Computed values

Q: What does DFT-PBEsol give for α-GeTe in R3m, No. 160 (-0.5% biaxial strain in the (0001) plane) (remark: doubtful: two programs disagree under PBEsol)?
A: The directionally averaged lattice thermal conductivity κ$_L$ at 300 K is 4.401 W/m·K, the κ$_{ph}$(300 K) perpendicular to the c axis is 4.726 W/m·K and the κ$_l$,avg (300 K, no isotope scattering) is 4.512 W/m·K.
As measured, GeTe (R3m) has a thermal conductivity of 3 W/(m K) (1e+21 carriers per cm³, 300 K, lattice part, pristine, p-type). As measured, GeTe (rhombohedral, R3m) has a thermal conductivity of 8 W/(m K) (300 K, total, p-type with high carrier concentration).

Task: estimate the GW (G0W0 from HSE06) result for TlTaF$_6$ in R-3m, No. 166.
Answer: theoretical smallest direct gap 9.399 eV